Calculated properties

1. orthorhombic OsB2, (100)-oriented surface, 5.8 Å thick film: DFT-PBE mean NN distance 1.869 Å, extent of the slab's atomic coordinates along the surface normal 4.192 Å, minimum nearest-neighbour distance 1.706 Å
2. TaWO4 in No. 65, (010)-oriented surface, 7.1 Å thick film: DFT-PBE mean NN distance 1.965 Å, extent of the slab's atomic coordinates along the surface normal 6.984 Å, minimum nearest-neighbour distance 1.873 Å
3. CaBi2, thin film exposing the (001) face, approximately 9 Å thick, with Sr on the outermost Ca sites: DFT-PBEsol mean NN distance 3.134 Å, vertical distance between the top and bottom atoms 7.271 Å, separation between a replacement atom and the closest atom in the rest of the thin film 3.393 Å
4. NbWS4 in No. 8, freestanding sheet, 2-layer: rev-vdW-DF2 mean NN distance 2.426 Å, vertical distance between the top and bottom atoms 9.188 Å, average spacing between adjacent layers 6.030 Å
5. B31 NiSi, (100)-oriented surface, 10.4 Å thick film: DFT-PBE mean NN distance 2.285 Å, extent of the slab's atomic coordinates along the surface normal 9.434 Å, minimum nearest-neighbour distance 2.244 Å
6. LaPt2GeSi in P4/nmm, (100) surface, 6.5 Å film: DFT-PBE mean NN distance 2.606 Å, extent of the slab's atomic coordinates along the surface normal 4.575 Å, minimum nearest-neighbour distance 2.390 Å
7. xenotime YPO4 in I41/amd, (110) surface, 4.9 Å film: DFT (r2SCAN) mean NN distance 1.664 Å, extent of the slab's atomic coordinates along the surface normal 4.256 Å, minimum nearest-neighbour distance 1.525 Å
8. face-centered tetragonal In, (110)-oriented surface, 14.6 Å thick film: DFT-PBE mean NN distance 3.293 Å, extent of the slab's atomic coordinates along the surface normal 11.86 Å
9. LaOI in No. 129, freestanding sheet, number of layers: 1: PBE+D3(BJ) mean NN distance 2.755 Å, vertical distance between the top and bottom atoms 6.208 Å, lattice parameter along the a axis 4.131 Å
10. epsilon-Ti2N in No. 136, (001)-oriented surface, 4.5 Å thick film: DFT-PBEsol mean NN distance 1.952 Å, extent of the slab's atomic coordinates along the surface normal 3.048 Å, minimum nearest-neighbour distance 1.902 Å
11. SrCaSi in No. 62, (010)-oriented surface, 9.8 Å thick film: DFT-PBEsol mean NN distance 2.981 Å, extent of the slab's atomic coordinates along the surface normal 7.857 Å, minimum nearest-neighbour distance 2.853 Å
12. CaMg2Sb2 in No. 164, (0001)-oriented surface, 22.4 Å thick film: DFT-PBEsol mean NN distance 2.895 Å, extent of the slab's atomic coordinates along the surface normal 19.95 Å, minimum nearest-neighbour distance 2.751 Å
13. HfReS2Te2 in No. 44, (110)-oriented surface, 15.8 Å thick film: DFT-PBE mean NN distance 2.528 Å, extent of the slab's atomic coordinates along the surface normal 15.16 Å, minimum nearest-neighbour distance 2.343 Å
14. VMnB2 in Amm2, (010) surface, 4.5 Å film: DFT-PBEsol (remark: doubtful) mean NN distance 1.932 Å, extent of the slab's atomic coordinates along the surface normal 2.881 Å, minimum nearest-neighbour distance 1.709 Å
15. V4GaS8 in F-43m, (001) surface, 4.8 Å film: DFT-PBEsol mean NN distance 2.277 Å, extent of the slab's atomic coordinates along the surface normal 2.798 Å, minimum nearest-neighbour distance 2.244 Å
16. Ta3CN2 in No. 44, (010)-oriented surface, 13.5 Å thick film: DFT-PBEsol mean NN distance 2.054 Å, extent of the slab's atomic coordinates along the surface normal 12.69 Å, minimum nearest-neighbour distance 1.963 Å
17. ordered In0.8Ga0.2Sb in No. 8, (010)-oriented surface, 7.0 Å thick film: DFT-PBE mean NN distance 2.800 Å, extent of the slab's atomic coordinates along the surface normal 5.269 Å, minimum nearest-neighbour distance 2.674 Å
18. InGaAlN3 in No. 4, (100)-oriented surface, 9.8 Å thick film: DFT-PBEsol mean NN distance 1.922 Å, extent of the slab's atomic coordinates along the surface normal 8.128 Å, minimum nearest-neighbour distance 1.840 Å
19. beta-NaFeO2-type MgSiN2, (010)-oriented surface, 9.7 Å thick film: DFT-PBE mean NN distance 1.800 Å, extent of the slab's atomic coordinates along the surface normal 8.495 Å, minimum nearest-neighbour distance 1.647 Å
20. TiAu3 in No. 139, (100)-oriented surface, 6.4 Å thick film: DFT-PBE mean NN distance 2.792 Å, extent of the slab's atomic coordinates along the surface normal 4.423 Å, minimum nearest-neighbour distance 2.730 Å
21. baddeleyite-type TiO2 in P21/c, (001) surface, 9.9 Å film: DFT-PBEsol mean NN distance 1.838 Å, extent of the slab's atomic coordinates along the surface normal 9.383 Å, minimum nearest-neighbour distance 1.784 Å
22. ZrNiSi2 in No. 31, (100)-oriented surface, 7.7 Å thick film: DFT-PBEsol mean NN distance 2.408 Å, extent of the slab's atomic coordinates along the surface normal 6.027 Å, minimum nearest-neighbour distance 2.280 Å
23. Ga3AsBi2 in No. 44, (010)-oriented surface, 13.0 Å thick film: DFT-PBEsol mean NN distance 2.559 Å, extent of the slab's atomic coordinates along the surface normal 11.31 Å, minimum nearest-neighbour distance 2.449 Å
24. TaNb5N6 in P-62m, (10-10) surface, 4.4 Å film: DFT-PBE mean NN distance 2.117 Å, extent of the slab's atomic coordinates along the surface normal 2.797 Å, minimum nearest-neighbour distance 2.075 Å